We ran HSE06 on r2SCAN geometries on a Ga atom (bonded to 5 O at 1.85 to 2.13 Å) in amorphous InGaZnO4 of low density (5.24 g/cm³) (defect-free, quenched sample 4) (remark: such values missed their lab check; a learned potential made the glass) and found that its ⁷¹Ga quadrupolar coupling constant C_Q is 20.4 MHz.